Simulation summary

compound	space group	method	calculated band gap [eV]
C3H5NTe2	P-1	TASK	2.57
lutetium bromide (LuBr₃)	P6₃/m	PBEsol+SOC	2.98